Within r2SCAN ΔSCF on r2SCAN+rVV10 geometries, a C atom (in a molecule with no bond to the surface; bonded to H, C and 2 Co) of intact adsorbed dicobalt hexacarbonyl tert-butylacetylene on α-cristobalite SiO2(101) slab with single (Q3) silanols at a coverage of 4.9 nm⁻² (adsorption density 0.61 nm⁻²) (remark: its lab check passed, but had no case like this) is found to have a core-level C 1s binding energy (from the vacuum level of the adsorbate-free surface, calibrated to one measured line) of 289.70 eV.

Within PBEsol ΔSCF on r2SCAN+rVV10 geometries, a C atom (bonded to 3 H and O) of intact adsorbed MeOH on amorphous Si3N4 with 4.3 F and 4.3 NH per nm² (coverage 0.86 per nm²) (remark: its lab check passed, but had no case like this; one small patch, and a learned potential made the glass; the surface is metastable, as it has a lower form) is found to have a core-level C 1s binding energy (from the vacuum level of the adsorbate-free surface, calibrated to one measured line) of 292.07 eV.

A C atom (in C6H19N3OTa; bonded to 3 H and N; one of 6 alike) of the adsorbed product of the step O-Ta(NMe2)4* + H2O → O-Ta(NMe2)3(OH)* + HNMe2 (earlier: Ta(NMe2)5 binds at O-H and loses NMe2 as HNMe2) on hydroxylated monoclinic HfO2(-111), with 2.3 terminal OH and 2.3 bridging OH per nm² (coverage 0.76 per nm²) was studied in r2SCAN ΔSCF on r2SCAN+rVV10 geometries (remark: its lab check passed, but had no case like this; the product may have lower forms), where its core-level C 1s binding energy (from the vacuum level of the adsorbate-free surface, calibrated to one measured line) equals 290.49 eV.